Calculated properties

SrCaSb2O4Cl2 (Amm2, orthorhombic) by evGW0@r²SCAN → theoretical electronic band gap 5.15 eV